free-standing (010) slab of monoclinic (P21/c) Hf0.5Zr0.5O2 with 6 cation layers, Hf and Zr on alternating planes, each surface covered with 2 HCl per 27 Å² cell by r2SCAN on r2SCAN+rVV10 geometries (remark: not checked against measurements) => surface energy σ (mean of both faces, relative to the crystal and free HCl at 0 K) -0.1 J m-2, formation energy relative to monoclinic P21/c bulk and gas-phase HCl at 0 K -28.5 meV per cation, adsorption energy per HCl relative to the bare film (negative if favorable) -1.300 eV
isolated neutral Zr–Sn atom pair, lowest state identified, atoms colliding head-on, vs. initial relative kinetic energy by scalar-relativistic PBE0 (remark: not checked against measurements) => minimum approach distance at an energy of 1000 eV 0.698 Å, minimum approach distance at an energy of 3000 eV 0.4935 Å
fluorinated m-HfO2(-111), F areal density 18.3 × 10¹⁴ cm⁻², reaction Hf* + 4 F* + CF3COOH(g) → Hf vacancy + HfF3(CF3COO)(g) + HF(g) at a top Hf atom (originally bonded to already come out onto the surface, 6.3 Å from its site, and has 6 F), rebuilt surface geometry, in-plane cell area 1.31 nm² by ωB97M-V//r2SCAN+rVV10 (remark: r2SCAN+rVV10 missed its lab check on which materials etch; the surface has many rebuilt forms, and lower ones may exist; the surface is metastable, as it has a lower form) => overall reaction energy, normalized per atom removed 3.18 eV
2H-WSe2 [P63/mmc], Cl on Se's site, 2H polytype, at the measured lattice, charge +1, atom: W with 1 Cl at 2.47 Å and 5 Se at 2.51 to 2.53 Å, 2.5 Å from the defect by r2SCAN ΔSCF (remark: such values missed their lab check, which had only other elements) => W 4f XPS chemical shift relative to the defect-free host 0.64 eV, initial-state component of the tungsten 4f XPS chemical shift, referenced to the defect-free host 0.66 eV, final-state relaxation contribution to the W 4f BE shift from the perfect-lattice value -0.02 eV
the gas-phase dissociation Ru(allyl)(cod) → Ru(cod) + allyl, cod: 1,5-cyclooctadiene by ωB97M-V//ωB97X-D3(BJ) (remark: not checked against measurements) => BDE at 0 K 2.81 eV
HCl decomposition (HCl* → Cl* + H*) over N-modified Rh(111) with 6.0 N adatoms per nm², surface cell area 1.01 nm² by r2SCAN+rVV10//rev-vdW-DF2 (remark: the same calculation in rev-vdW-DF2 missed its lab check on clean surfaces' barriers; the layer has a lower arrangement that the search missed; the layer rearranges into a lower form than its reference; the slab's lower magnetic state isn't used) => intrinsic activation energy of the surface step, from the adsorbed reactant 0.08 eV
gas-phase dissociative electron attachment e⁻ + SiCl(OMe) → SiCl + OCH3⁻ by r2SCAN-D4//ωB97X-D3(BJ) (remark: not checked against measurements) => E_th (thermochemical, 0 K) 3.16 eV
Li2AuIn [F-43m], r2SCAN-optimized geometry by LAK => average Fermi velocity 11.9 ×10⁵ m/s
alpha-quartz SiO2 [P3_221], hydrogen at an interstitial site paired with a silicon monovacancy, charge -2, spin 1/2, about C1 symmetry, nucleus: O with 2 Si at 1.58 to 1.87 Å, 2.3 Å from the atom with the most spin by r2SCAN on HSE06 geometries => eQV_zz/h at the ¹⁷O nucleus -5.42 MHz, Voronoi atomic spin population ρ 0.083 electrons
dissociative electron capture by gaseous MoSCl2 to give MoCl2⁻ and atomic sulfur by r2SCAN-D4//ωB97X-D3(BJ) (remark: not checked against measurements) => E_th (thermochemical, 0 K) 2.45 eV
the reaction Mo(PhEt)2* → Mo(cyclo[C(CHCH3)CHCHCHCHCH])(PhEt)* + H* on Mo(110) precovered with 1.1 PhEt per nm², 1.75 nm² cell, PhEt: ethylbenzene by optB88-vdW//rev-vdW-DF2 (remark: the same calculation in rev-vdW-DF2 missed its lab check on clean surfaces' barriers; any barrier to entering the layer is left out) => transition-state energy relative to the gas-phase reactant -1.52 eV
Y-doped, O-deficient tetragonal ZrO2 (P42/nmc) with Y on 6.25% of cation sites and compensating vacancies on 1.56% of O sites, Zr30Y2O63 SQS supercell, one configuration, matched to the polar phase's (111) plane at -1% biaxial strain, own lowest-energy orientation by HSE06 on r2SCAN+rVV10 geometries (remark: not checked against measurements) => highest occupied level relative to that of the polar Pca2_1 film, aligned at the anions -0.13 eV, conduction band minimum relative to that of the polar Pca21 film (aligned at the anions) 0.71 eV